Computed values

VASP (RPBE) gives Ir3Re-covered osmium (0001) strained by +0.5% and held at 25 °C under 100 Pa (remark: counted from water less hydrogen) an energy of oxygen in the adsorbed state of 0.40 eV.
VASP (RPBE) gives Os(0001) (ε = −1.5%, T = 75 °C, p = 100 Pa) (remark: counted from water less hydrogen) an energy of oxygen in the adsorbed state of 0.15 eV.
Our DFT code (PBE) predicts that Rh/Ru(0001) at 160 °C and 10000 Pa (remark: counted from water less hydrogen) has an energy of oxygen in the adsorbed state of 0.69 eV.
Our DFT code (PBE) gives Pt/Ir(111) (ε = +1%, T = 150 °C, p = 10000 Pa) (remark: counted from water less hydrogen) an energy of oxygen in the adsorbed state of 1.74 eV.
RPBE gives Pt/Ru(0001) (ε = −2%, T = 300 °C, p = 10000 Pa) (remark: counted from water less hydrogen) an energy of oxygen in the adsorbed state of 2.40 eV.